DFT results

Compound & Symmetry & Case & experimental value & Functional & Result \\
\hline
ZrBeC & P-6m2, hexagonal & - & - & r²SCAN & computed band gap 0.00 eV \\
YC2 & C2/m & - & YC2 (CaC2 type, I4/mmm): density 4.528 g/cm³; YC2 (tetragonal, I4/mmm): cohesive energy 6.81 eV per atom (atomization energy from thermochemical data at 298 K) & r²SCAN & mass density 4.76 g/cm³; energy relative to competing phases 43 meV/atom; cohesive energy 6.82 eV atom⁻¹; total DOS at the Fermi energy 0.11 per eV per atom \\
TaPb7Se2 & P3m1, trigonal & - & - & r2SCAN+rVV10 & free-carrier plasma frequency along the direction where it is highest 6.33 eV; ħω_p,max − ħω_p,min 2.51 eV \\
Na3LiPd2H9 & P-3m1 & - & - & r²SCAN & magnetic moment 0.00 Bohr magnetons per atom \\
CaInI3 & Cmcm, orthorhombic & - & - & DD-RSH-CAM with spin-orbit coupling & computed band gap 4.00 eV \\
LiF & P42/mnm & - & LiF (Fm-3m): static permittivity 9 (298 K) & r2SCAN+rVV10 & static dielectric constant ε0 4.0 \\
SrGeN2 & I-42d, tetragonal & wavelength: 1064 & - & crystal optics for second-harmonic generation (r2SCAN's bands, shifted to HSE06's gap) & refractive-index anisotropy at 1064 nm 0.103; shortest phase-matched second-harmonic wavelength 442 nm \\
antiperovskite Li3OBr & - & - & - & r2SCAN+D4 & magnetic moment 0.00 Bohr magnetons per atom \\